HSE06 gives AlBa₃O (Pm3̄m) a lowest optical phonon at the zone centre (negative if imaginary) of 40.15 cm⁻¹.
PBEsol gives Ni₂LaB₂C (I4/mmm) (at the lattice parameters of LaIr₂B₂C) (remark: without LO-TO splitting) a top optical phonon of 1130 cm-1.
vdW-DF3-opt1 predicts that NiVTa₂ (P4/mmm) has a density of states within about 0.2 eV of the Fermi level of 1.054 states/eV per atom and a mean Fermi velocity of 3.207 10⁵ m/s.
PBEsol gives Al₃Cu₂PdZr₂Sc (Amm2) an energy of formation of -0.58 eV/atom.
SG4 predicts that Cs2TeF4Cl2 (I4/mmm) has a mean electronic relative permittivity of 2.352, a long-wavelength refractive index (mean over directions) of 1.534 and a birefringence (extraordinary less ordinary index) of 0.152.
r²SCAN+rVV10 predicts that ordered W₀.₅Mo₀.₅S₁.₅Se₀.₅ (R3m) has a lattice constant a of 3.204 Å, a lattice constant c of 37.86 Å, a density of 6.734 g/cm³, a mean distance to the nearest neighbour of 2.427 Å and a mean distance from S to its 3 nearest neighbours of 2.410 Å.
r2SCAN predicts that Ga₃Ti₄Si₅ (Cm) has a volume of 14.8 Å³/atom.
r2SCAN predicts that Ga₄Pt₂AlSr (Amm2) (at the lattice parameters of SrMgPt₂Ga₄) has a mean distance to the nearest neighbour of 2.618 Å and a mean distance from the Al site to its 13 nearest neighbours of 3.117 Å.
PET-OMAD-S (machine-learned potential) gives K2SCl4I2 (I4/m) an elastic constant C11 of 21.74 GPa, an elastic constant C12 of 3.01 GPa, an elastic constant C13 of 9.30 GPa, an elastic constant C33 of 18.28 GPa, an elastic constant C44 of -11.34 GPa and a highest zone-centre vibration of the computed cell of 321.8 cm⁻¹.
HISS predicts that W₂V₅Ti (I4/mmm) has a computed band gap of 0.00 eV.
PBEsol gives Al₂Ga₂N₃P (P3m1) a lowest optical phonon at the zone centre (negative if imaginary) of 73.86 cm⁻¹.
r²SCAN+SOC predicts that ordered CdSn₀.₅Si₀.₅P₂ (I4̄) has a mean electron mass of 0.14 m_e.
PET-MAD-S 1.6 (machine-learned potential) gives ZrLi₂KCsSe₄ (P2) (uniaxial strain ∥ [100]: -2%) a volume of 30.6 Å³/atom.
r2SCAN gives Co₂MnGe (Fm3̄m) (pressurized to 5 GPa) a lowest optical phonon at the zone centre (negative if imaginary) of 233.1 cm⁻¹.
SevenNet-l3i5 (machine-learned potential) gives Mg3HgTe4 (Pm) a shear modulus (Hill average) of 10.68 GPa, a Young's modulus (Hill average) of 28.76 GPa, a Poisson's ratio (Hill average) of 0.347, a longitudinal speed of sound in a polycrystal of 3.142 km/s, a transverse speed of sound in a polycrystal of 1.523 km/s and an elastic Debye temperature of 155.3 K.
HSE06 predicts that hexagonal-diamond Ge has a computed smallest direct gap of 0.447 eV.